Calculated properties

Task: estimate the r²SCAN result for TcCuAl2 (P4/mmm).
Answer: formation energy -0.42 eV/atom

Task: estimate the r2SCAN+rVV10 result for Ag2SnSe3 (Cc).
Answer: density 5.93 g/cm³, energy above competing phases 28 meV/atom and cohesive energy 3.24 eV/atom
Experiment gives Ag2SnSe3 (cubic) a density of 7.05 g/cm³ (synthesized at 6.5 GPa and 1000 C, X-ray density).